{"compound": "FeGe10", "space_group": "P-3m1", "method": "r²SCAN", "E_form [eV/atom]": 0.1}
{"compound": "SnP2S", "space_group": "Pmn2_1", "method": "optB86b-vdW", "cell volume per atom [Å³/atom]": 21}
{"compound": "V2Co3Si", "space_group": "P63/mmc", "system": "no spin", "method": "r²SCAN", "cell volume per atom [Å³/atom]": 11}
{"compound": "Li3TlHgSe3", "space_group": "P222_1", "method": "HSE", "calculated direct gap Eg^dir [eV]": 1.78}
{"compound": "Y2GaAl5", "space_group": "Amm2", "method": "r²SCAN", "ρ [g/cm³]": 4.07, "ΔE vs. competing phases [meV/atom]": 8, "cohesive energy of the solid [eV/atom]": 4.12, "Fermi-level density of states [per eV per atom]": 0.31}
{"compound": "LiCoMnO4", "space_group": "Imma", "method": "PBE+U", "magnetization M [μ_B/atom]": 0.0}
{"compound": "B2 NaCl", "space_group": "Pm-3m", "method": "r²SCAN", "magnetization M [μ_B/atom]": 0.0}
{"compound": "Th3Co2Ge5Si2", "space_group": "Cmmm", "method": "the learned potential PET-OMATPES, at its own relaxed structure and not DFT's", "equilibrium volume predicted by a machine-learned interatomic potential [Å³/atom]": 18.84, "MLIP formation energy (MLIP-relaxed structures) [eV/atom]": -0.620, "energy relative to competing phases from a machine-learning potential at its own optimized geometries [meV/atom]": 49}
{"compound": "Mg2ZnNiO4", "space_group": "P4/mmm", "method": "GGA-PBE", "cell volume per atom [Å³/atom]": 10}
{"compound": "La5AgTi2O7S5", "space_group": "Pnma", "method": "HSE", "calculated Eg [eV]": 2.7, "experimental value": "band gap = 2.2 eV"}
{"compound": "LaAuCd2", "space_group": "Cmcm", "method": "r²SCAN", "cell volume per atom [Å³/atom]": 24}
{"compound": "RbOH·3H2O", "space_group": "Pc", "system": "non-spin-polarized", "method": "r²SCAN+rVV10", "E_form [eV/atom]": -1.2}